First-principles data

free-standing (0001) film of 6 cation layers cut from layered hexagonal (P63/mmc) ZnO, indexing cell: 3.4 × 3.4 × 4.4 Å, adsorbates: none
functional: r2SCAN+rVV10
remark: not checked against measurements
mean d(M–O_4c) at the surface: 2.04 angstrom
average Bader charge of 4-fold coordinated surface O: -1.26 e

a free-standing (010) film of 6 cation layers cut from polar orthorhombic (Pca21) Hf0.5Zr0.5O2, polar axis c, Hf and Zr in alternate planes, with 2 × (O added as a peroxide) on each face per 27 Å² cell
functional: r2SCAN+rVV10
remark: not checked against measurements
mean d(M–O_4c) at the surface: 2.18 angstrom
average Bader charge of 4-fold coordinated surface O: -1.34 e
mean bond length of peroxide O bound to 1 cation (at the surface): 1.97 Å
mean Bader charge of peroxide O bound to 1 cation (at the surface): -0.59 e
mean bond length of peroxide O bound to 2 cations (at the surface): 2.14 Å
mean Bader charge of peroxide O bound to 2 cations (at the surface): -0.65 e